DFT results

According to r²SCAN with HSE06 band edges, hydrogen at an interstitial site in Hf1 O8 W2 (P2₁3) has an emission FWHM at 300 K for hole capture in charge state 0 of 0.69 eV. At the r2SCAN meta-GGA level, the (001) face of tetragonal Y₂Ge₂O₇ (terminated by a half layer of Y₂Ge₂O₂ over O) shows a change in distance of the outermost Ge atoms from the slab midplane on relaxation of -0.67 Å, a change in distance of the outermost O atoms from the slab midplane on relaxation of 0.32 Å and a change in distance of the outermost Y atoms from the slab midplane on relaxation of -0.47 Å. According to DD-RSH-CAM, a niobium substitutional on molybdenum in Mo4 O15 Y2 (P2₁/c) (Wyck. 4e, frac. coords [0.12, 0.1, 0.16]) has an ε(2+/+) − E_v of 1.94 eV, an E_c − ε(2+/+) of 4.68 eV, an ε(+/0) − E_v of 2.64 eV, an E_c − ε(+/0) of 3.98 eV, an ε(0/-) − E_v of 3.17 eV and an E_c − ε(0/-) of 3.46 eV. At the r2SCAN meta-GGA level, a vacancy–fluorine defect pair (V(Sc)–F(O)) in bixbyite Sc₂O₃ shows a complex binding energy ((F(O)–V(Sc))²⁻ formed from F(O)⁺ + V(Sc)³⁻, energy released on pairing) of 1.33 eV. At the r²SCAN on a learned potential's paths level, N migration by the vacancy mechanism in Ti7NbN8 (Fm-3m) (path: the easiest) shows a migration energy barrier of 3.12 eV. According to r²SCAN with HSE06 band edges, a chlorine substitutional on oxygen in As2 Ca1 O6 (P-31m) (in the growth limit that most favours this defect) has a formation energy ΔE_f with the Fermi level at the center of the bandgap of 2.13 eV. At the r2SCAN meta-GGA level, the (310) surface of cubic SrMoO3 (Pm-3m) (ending in 2 O over SrMoO and, on the other side, ending in SrMoO over 2 O) shows an averaged surface energy E_surf of 1.49 J m⁻² and an average isotropic surface stress (positive = tensile) of 0.8 N/m. According to r2SCAN meta-GGA, the (11-20) face of Cu3 S3 Te1 V1 (R3m) (terminated by Cu over S) has a surface energy per unit area of 0.73 J m⁻². According to r2SCAN meta-GGA, the (103) face of Ag3 Ca1 La2 (P4/mmm) (terminated by Ag3 Ca1 La2 over Ag3 Ca1 La2) has a change in distance of the outermost La atoms from the slab midplane on relaxation of 0.09 Å and a change in distance of the outermost Ca atoms from the slab midplane on relaxation of -0.03 Å. At the r2SCAN meta-GGA level, the (0001) face of NiAs-type TiSb (P6₃/mmc) (terminated by a half layer of Ti over Sb) shows a change in distance of the outermost Ti atoms from the slab midplane on relaxation of -0.28 Å. At the r²SCAN with HSE06 band edges level, O on N's site in orthorhombic MgGeN2 (Pna21) (site 4a at 0.06 0.61 0.37) shows an unpaired-spin count for q = +1 of 0.00, an unpaired-spin count for q = 0 of 1 and an unpaired-spin count for q = -1 of 0.00. At the r²SCAN+rVV10 level, the (001) surface of BaWS4 (P21/c) (ending in S over S and S) shows a change in distance of the outermost S atoms from the slab midplane on relaxation of -0.10 Å.